Simulation summary

1. a-InGaZnO₄ (low density, 5.24 g/cc), O atom (bonded to 3 In; 3.78 Å from the defect) at interstitial H (charge -1; as H on metal; nearest metals Ga at 1.6 Å, In at 2.7 Å, Ga at 2.7 Å, Ga at 2.9 Å and Zn at 2.9 Å): HSE06 on r2SCAN geometries (remark: such values missed their lab check; a learned potential made the glass; usually not the lowest form at this charge) nuclear quadrupole coupling constant C_Q of ¹⁷O 5.70 MHz